First-principles data

Q: What does HISS give for HgIn4As4Se (R3m)?
A: The theoretical smallest direct gap is 0.556 eV.

Task: estimate the HISS+SOC result for a (100) slab of tetragonal Na₄InBr₅ (I4/m) (14.4 Å film).
Answer: theoretical smallest direct gap 3.225 eV